DFT results

With HSE06, we obtain for an Y dopant on a Sb site (Y<sub>Sb</sub>) in rhombohedral Sb<sub>2</sub>Te<sub>3</sub> (remark: this method missed its lab check) a single stable charge state of the dopant of 0.00 e.